DFT results

Mg2 cluster adsorbed on clean InP(110), most stable isomer not lying flat on the surface; r2SCAN+rVV10; shortest Mg-Mg distance within the cluster 3.08 Å; shortest distance to a surface P atom 2.69 Å; net Bader charge on the cluster 1.40 e; net Hirshfeld spin moment on the cluster 0.0 μB; adhesion energy against the free cluster frozen in this shape (positive if bound) 2.17 eV
a 4-atom Mg cluster on bare β-Si3N4(0001), lowest flat-lying form; r2SCAN+rVV10 (remark: the surface is metastable, as it has a lower form); shortest Mg-Mg distance within the cluster 3.46 Å; shortest distance to a surface N atom 2.08 Å; net Bader charge on the cluster 6.67 e; net Hirshfeld spin moment on the cluster 0.0 μB; adhesion energy against the free cluster frozen in this shape (positive if bound) 13.25 eV
4-atom Mg cluster on TiN(111) capped by 1 ML F occupying the N sites of the following layer, most stable isomer not lying flat on the surface; r2SCAN+rVV10 (remark: an idealized termination); shortest Mg-Mg distance within the cluster 2.86 Å; shortest distance to a surface F atom 2.09 Å; net Bader charge on the cluster 2.19 e; net Hirshfeld spin moment on the cluster 0.0 μB; adhesion energy against the free cluster frozen in this shape (positive if bound) 2.04 eV